1. amorphous SiO2 with 4.1 OH per nm², MoCl5 adsorbed on a full inhibitor layer of 2,2,6,6-tetramethyl-3,5-heptanedione (enol) (bound by Hthd + OH* → C11H19O2* + H2O; 1.4 per nm²), 1.45 nm² cell: r²SCAN+rVV10 (remark: not checked against measurements; one patch of a glass that a learned potential made; the reference layer relaxed to a lower form; the slab has a lower form) molecular adsorption energy (negative if bound) -0.66 eV
2. bare W(110), Hf(NO3)4 adsorbed on a full inhibitor layer of (dimethylamino)trimethylsilane (bound by SiMe3(NMe2) → SiC5H14N* + ½ H2; 2.0 per nm²), 1.48 nm² cell: optB88-vdW//r²SCAN+rVV10 (remark: not checked against measurements; the adsorbed precursor is ionized, so this holds only at about one per cell) molecular adsorption energy (negative if bound) -1.38 eV
3. amorphous Al₂O₃ surface with an OH density of 7.2 nm⁻², SiH3Cl adsorbed, 1.11 nm² cell: ωB97M-V//r²SCAN+rVV10 (remark: not checked against measurements; includes a surface proton's move; one patch of a glass that a learned potential made; the slab has a lower form) molecular adsorption energy (negative if bound) -1.10 eV
4. amorphous Si₃N₄ film surface with NH₂ and NH site densities of 4.3 and 4.3 nm⁻², respectively, RuO4 adsorbed on a full inhibitor layer of hexafluoroacetylacetone (enol) (bound by Hhfac + NH2* → C5HO2F6* + NH3; 1.7 per nm²), less one molecule per cell,, 1.16 nm² cell: r²SCAN+rVV10 (remark: not checked against measurements; one patch of a glass that a learned potential made; the slab has a lower form) molecular adsorption energy (negative if bound) -0.79 eV
5. Mo (110), bare, MoCl5 adsorbed on a full inhibitor layer of pentanenitrile (bound by BuCN → C5H8N* + ½ H2; 2.6 per nm²), less one molecule per cell,, 1.54 nm² cell: optB88-vdW//r²SCAN+rVV10 (remark: not checked against measurements) molecular adsorption energy (negative if bound) -5.46 eV
6. pristine (100) surface of TiN, WOCl4 adsorbed, 1.16 nm² cell: RPBE//r²SCAN+rVV10 (remark: not checked against measurements) molecular adsorption energy (negative if bound) -2.58 eV
7. bare Ru(0001), RuO4 adsorbed on a full inhibitor layer of pyridine (bound by pyridine → pyridine*; 2.5 per nm²), 1.57 nm² cell: rev-vdW-DF2//r²SCAN+rVV10 (remark: not checked against measurements) molecular adsorption energy (negative if bound) -2.32 eV
8. amorphous Si₂N₂O functionalized with NH₂ at 1.7/nm², OH at 3.4/nm² and NH at 3.4/nm², Si3H8 adsorbed, 1.18 nm² cell: optB88-vdW//r²SCAN+rVV10 (remark: not checked against measurements; one patch of a glass that a learned potential made; the slab has a lower form) molecular adsorption energy (negative if bound) -0.72 eV